First-principles data

Q: What does r2SCAN+rVV10 give for the reaction N-H* + LaCp3 → N-La(C5H5)2* + CpH (first ligand exchange) on β-Si<sub>3</sub>N<sub>4</sub>(0001) slab with 6.0 NH<sub>2</sub> and 6.0 NH surface sites per nm² (1.50 nm² cell)?
A: The new La-N bond length in the product is 2.47 Å.